Calculated properties

- VHf2TaC4 (space group No. 166): HSE12 N(E) within ~0.4 eV of EF 0.235 states/eV per atom